Computed values

GaN (gallium mononitride), W dopant on a Ga site (W_Ga), charge +2, spin 1/2, about Cs symmetry, nucleus: Ga with 4 N at 1.93 to 2.03 Å, 3.28 Å from the atom with the most spin by HSE06 → C_Q(⁶⁹Ga) 23.9 MHz, η 0.03, atomic spin population (Voronoi partitioning) 0.015 electrons, s-projected spin magnetization within the atom's PAW sphere 0.005 electrons, p-orbital spin population in the atom's PAW sphere 0.010 electrons, d-orbital spin population in the atom's PAW sphere 0.002 electrons
β-Ga2O3 in C2/m, F on O's site next to Li on Ga's site, charge 0, spin 1/2, on the Ga site with 4 O at a mean 1.84 Å and the O site with 3 Ga at a mean 1.91 Å, about C1 symmetry, nucleus: Ga with 6 O at 1.92 to 2.08 Å, 2.02 Å from the atom with the most spin by PBEsol on HSE06 geometries → C_Q(⁶⁹Ga) -7.41 MHz, atomic spin population (Voronoi partitioning) -0.005 electrons